Computed values

| formula | symmetry | case | method | remark | result |
|---|---|---|---|---|---|
| CdHg2Se5Zn2 | R3m | - | M06 | - | calculated smallest direct gap 1.273 eV |
| AgAl3Ga3Sr | P4mm | -0.5% biaxial strain in the (100) plane | HSE06 | - | calculated band gap 0.00 eV |
| BO3Y | R-3c | - | PBEsol | - | calculated smallest direct gap 5.162 eV |
| C2SiZr | P6_3mc | - | PET-OMAD-S (machine-learned potential) | - | volume 13.2 Å³ per atom |
| AsU | P6_3/mmc | started as NiAs type | r2SCAN | doubtful: the cell isn't fully relaxed; without LO-TO splitting | highest zone-center phonon frequency 173 cm⁻¹ |
| AsPdRu | F-43m | on the lattice of RuPdP | r2SCAN | - | density of states within about 0.2 eV of the Fermi level 0.362 states/eV per atom; mean Fermi velocity 7.710 10⁵ m/s |
| Ca3Hf2S7 | I4/mmm | - | BLYP | doubtful: it includes the strain energy of another functional's geometry | formation energy -1.77 eV per atom |
| PbPtSr | P2_13 | +3% biaxial strain in the (001) plane | TASK | - | density of states within about 0.4 eV of the Fermi level 0.411 states/eV per atom |
| MnPd6Rh | Fmmm | - | PBEsol+DMFT | - | largest lasting moment of a d shell in the paramagnet 4.077 μB; largest instantaneous moment of a d shell 4.159 μB |
| CuO7ScV2 | C2 | - | PBEsol | doubtful: it relaxed to a cell whose proportions differ from the given one's by over 8% | volume 12.3 Å³ per atom |
| FeGe6Se3Te4 | R3m | - | rev-vdW-DF2 | - | formation energy -0.08 eV per atom |
| AlLiPdZr | P-43m | - | MACE-MPA-0 (machine-learned potential) | - | volume 16.3 Å³ per atom |
| CoHf3SSeTi3 | P-6 | -1.6% biaxial strain in the (0001) plane | r2SCAN | - | density of states within about 0.2 eV of the Fermi level 0.598 states/eV per atom; mean in-plane stress, positive in tension -4.106 GPa |
| Mg2S4Si | P-3m1 | -1% uniaxial strain along [11-20] | PBE0 | - | calculated band gap 4.10 eV |
| C2H12F6N2Si | C2/c | at 3 GPa | HSE06+D3(BJ) | doubtful: this method may have relaxed the cell to another structure than the given one | mean electron effective mass 0.98 electron masses |
| C4MoNb2Ta | P1 | P1 order | HSE06 | doubtful: the cells may differ in a second way, such as a distortion that only some of them made, so their differences needn't come from the stated change | density of states within about 0.4 eV of the Fermi level 0.222 states/eV per atom |